Calculated properties

formula	symmetry	system	functional	remark	result
rhombohedral Sc₂InGaO₆	#146	R3 ordered phase, 62% dissimilar pairs	PBE	-	formation energy from the elements -2.57 eV/atom
orthorhombic In₂AlAs₂Sb	#44	-	PBEsol	-	d_max from Sb to its first coordination shell 2.774 Å
cubic KBiZr₂O₆	#225	-	r²SCAN	-	calculated band gap 1.24 eV
trigonal Ga₈Te₂Se₃S₃	#156	-	PET-OMat-S+D3(BJ) (machine-learned potential)	-	lowest optical phonon frequency at Γ (imaginary shown as negative) 13.62 cm⁻¹
CdZn5S5Se	P3m1	-	PET-OMat-S (machine-learned potential)	-	formation energy from the elements -0.75 eV/atom
trigonal Zn₈S₃Se₃Te₂	#156	-	PBE	-	calculated Eg (direct) 0.252 eV
L11 NiCu	-	uniaxial strain ∥ [0001]: -1.5%	MEAM (force field)	-	strain-induced change in total energy 2.149 meV per atom; uniaxial normal stress (compression negative) -4.048 GPa
cubic ZnCd₃O₄	#215	-	LDA	-	volume 14.5 Å3/atom
CaF2-type CoSi₂	-	(111) in-plane biaxial strain of -2.25%, no out-of-plane cell relaxation	PBE	-	calculated band gap 0.00 eV
rhombohedral In₂Ga₃As₅	#160	-	PBE	-	unit cell dimension a 4.193 Å; lattice constant c 51.43 Å; density 5.174 g/cm^3; mean distance to the closest neighbouring atom 2.535 Å; minimum distance from In to its nearest neighbors 2.616 Å; d_max from In to its first coordination shell 2.674 Å
cubic AsTe	#225	(001) plane strained biaxially by +1%	revTPSS	-	DOS near EF (about ±0.2 eV) 0.538 states/eV per atom; average band velocity magnitude at EF 14.87 10⁵ m/s; strain-induced change in total energy 2.438 meV per atom; avg. in-plane stress (+ = tension) 1.533 GPa
4H-GeC	P63mc	-1% biaxial strain in the (0001) plane	GFN1-xTB (tight binding)	-	directionally averaged hole effective mass (harmonic mean) 0.586 m0; strain-induced change in total energy 3.038 meV per atom; avg. in-plane stress (+ = tension) -3.995 GPa
orthorhombic MnFePtNi	#25	(001) plane strained biaxially by -0.5%	PBE	-	d_max from Mn to its first coordination shell 2.820 Å; (001) out-of-plane strain 0.432 %
trigonal Mo₂Se₃Te	#156	uniaxial strain ∥ [112̄0]: -0.5%	MACE-MPA-0+D3(BJ) (machine-learned potential)	-	strain-induced change in total energy 0.225 meV per atom; uniaxial normal stress (compression negative) -0.693 GPa
hexagonal Mo₂Ga	#194	-	PET-MAD-S 1.6 (machine-learned potential)	-	volume 15.2 Å3/atom
ZrMoO5	Pm	-	PBE	-	formation energy from the elements -2.50 eV/atom
HfGeSiN4	Pm	-	PET-OMAD-S+D3(BJ) (machine-learned potential)	-	volume 12.3 Å3/atom
rhombohedral Pb₃Si	#160	-	LDA	-	lowest optical phonon frequency at Γ (imaginary shown as negative) 25.91 cm⁻¹
monoclinic Zn₂GaAl₃O₈	#8	(100) plane strained biaxially by +1.6%	LDA	-	electron band mass 0.30 m0
tetragonal PdNiAl₄	#123	-	LDA (VWN)	-	calculated band gap 0.00 eV
trigonal Sn₇Ge₂Si₇	#156	pressurized to 1 GPa	PBEsol	-	calculated band gap 0.00 eV
Pt3Ni3GeSi2	I-4m2	-0.75% biaxial strain in the (001) plane	PBEsol	-	DOS near EF (about ±0.2 eV) 0.310 states/eV per atom; strain-induced change in total energy 1.409 meV per atom; avg. in-plane stress (+ = tension) -2.061 GPa
orthorhombic GdNiGa₂	#65	-	PET-OMat-S (machine-learned potential)	-	Voigt–Reuss–Hill shear modulus 45.71 GPa; VRH-averaged elastic modulus E 116.9 GPa
IrRu7Ge2Si6	Pm	-	PET-OMat-S (machine-learned potential)	-	volume 14.0 Å3/atom
trigonal NbSiC₂	#156	-	PET-OMat-S (machine-learned potential)	-	bulk modulus K 186 GPa
tetragonal Pb₃Ti₂SnO₉	#123	-	optB88-vdW	-	formation energy from the elements -2.27 eV/atom
monoclinic K₃TaNb₂O₉	#8	(001) plane strained biaxially by +3%	r²SCAN	-	electron band mass 0.57 m0
hexagonal TiB₂	-	-	PBEsol	-	DOS near EF (about ±0.2 eV) 0.128 states/eV per atom
B₂PN	-	sheet, isotropic in-plane strain of +3%	WC	-	E_vac − E_VBM 5.26 eV
FeCl₂	-	sheet, in the FeBr₂ lattice	r²SCAN	-	mean distance to the closest neighbouring atom 2.512 Å; vertical height h between the lowest and highest atoms 2.596 Å; average nearest-neighbor distance at the 3-coordinate Cl site 2.512 Å
tetragonal K₂SnCl₆	#128	(001) plane strained biaxially by +1.2%	PBE	-	strain-induced change in total energy 0.321 meV per atom; avg. in-plane stress (+ = tension) 0.139 GPa
PtSc2SnO6	P-6m2	-	MACE-MPA-0 (machine-learned potential)	without LO-TO splitting	maximum zone-center phonon frequency (no LO-TO splitting) 567 cm⁻¹